Calculated properties

the RPA on two polymorphs gives NiAs-type barium oxide [P63/mmc, No. 194] a RPA correction to the energy relative to the starting structure of 0.0 meV/atom and an energy above the starting polymorph (RPA) of 0.0 meV/atom. the RPA on two polymorphs gives β-niobium oxyphosphate [Pnma, No. 62] a RPA correction to the energy relative to the starting structure of 0.0 meV/atom, an energy above the starting polymorph (RPA) of 0.0 meV/atom and a lowering of the energy above the initial structure by the random-phase approximation (RPA) of 0.0 meV/atom. the RPA on two polymorphs predicts that berlinite (AlPO4) [P3121] has a RPA correction to the energy relative to the starting structure of 0.0 meV/atom and an energy above the starting polymorph (RPA) of 0.0 meV/atom. the RPA on two polymorphs predicts that calcite calcium carbonate has a RPA correction to the energy relative to the starting structure of 0.0 meV/atom, an energy above the starting polymorph (RPA) of 0.0 meV/atom and a lowering of the energy above the initial structure by the random-phase approximation (RPA) of 0.0 meV/atom. the RPA on two polymorphs predicts that spinel Dy2MgS4 has a RPA correction to the energy relative to the starting structure of 0.0 meV/atom and an energy above the starting polymorph (RPA) of 0.0 meV/atom. the RPA on two polymorphs gives indium vanadate-I a RPA correction to the energy relative to the starting structure of 0.0 meV/atom, an energy above the starting polymorph (RPA) of 0.0 meV/atom and a lowering of the energy above the initial structure by the random-phase approximation (RPA) of 0.0 meV/atom. the RPA on two polymorphs predicts that tetragonal barium carbide [I4/mmm, No. 139] has a RPA correction to the energy relative to the starting structure of 0.0 meV/atom, an energy above the starting polymorph (RPA) of 0.0 meV/atom and a lowering of the energy above the initial structure by the random-phase approximation (RPA) of 0.0 meV/atom. the RPA on two polymorphs gives ZnAl2S4 [Fd-3m] a RPA correction to the energy relative to the starting structure of 0.0 meV/atom and an energy above the starting polymorph (RPA) of 0.0 meV/atom.